{"formula": "Ag5Pb2O6", "sg": "P-31m", "case": "As_Pb center, with 25% arsenic", "xc": "PBE", "remark": "doubtful", "ΔV/V (per-atom volumes) [%]": -3.368}